Calculated properties

gaseous WC4F6O4 in the saturated vapor over solid W2(O2CCF3)4, molecules joined by long bonds, space group P-1, 1 formula unit per primitive cell, hypothetical packing copied from the Mo analogue by rev-vdW-DF2 (remark: this method missed its lab check on differences between like compounds; melting and decomposition are ignored; this method overstates metal-organics' vapor pressures, on average over tenfold; a very soft mode may overstate the entropy and pressure; this functional's sublimation energies depend on the pseudopotentials) => mole fraction at the temperature giving a vapor pressure of 1 Torr 2.4e-48
gaseous Zr2(C6H18N4Si)2(NMe2)4 in the saturated vapor over solid Zr2(C6H18N4Si)2(NMe2)4 (C6H18N4Si has SMILES CN(C)[Si]([N-2])(N(C)C)N(C)C), molecular crystal, space group C2/c, 2 formula units per primitive cell by r²SCAN+rVV10//rev-vdW-DF2 (remark: the same calculation in rev-vdW-DF2 missed its lab check on differences between like compounds; melting and decomposition are ignored) => mole fraction at the temperature giving a vapor pressure of 1 Torr 1
gaseous Mo2Cl10 in the saturated vapor over solid Mo2Cl10, molecular crystal, space group Pnma, 4 formula units per primitive cell by PBE0-D4//rev-vdW-DF2 (remark: the same calculation in rev-vdW-DF2 missed its lab check on differences between like compounds; melting and decomposition are ignored; the crystal's vibrations may need more k-points; the crystal's electronic state is unsure) => mole fraction at the temperature giving a vapor pressure of 1 Torr 2.3e-05
gaseous RhF5 in the saturated vapor over solid Rh4F20, molecular crystal, space group P21/c, 2 formula units per primitive cell by rev-vdW-DF2 (remark: this method missed its lab check on differences between like compounds; melting and decomposition are ignored; the crystal's vibrations may need more k-points; a free molecule has an imaginary mode; a free molecule's electronic state is unsure; this functional's sublimation energies depend on the pseudopotentials) => mole fraction at the temperature giving a vapor pressure of 1 Torr 8.8e-08